First-principles data

crystal; functional; remark; permeation transition-state energy relative to the gas phase [eV]; adsorption energy in the physisorption well on the upper side, negative if bound [eV]; transition-state energy above the upper-side physisorption well for passing through the sheet [eV]
one He atom on free-standing monolayer H-phase MoSe2 with a single Se → O substitution in the upper Se layer; r2SCAN+rVV10; r2SCAN+rVV10 missed its lab check on the few such cases measured; 4.76; -0.022; 4.78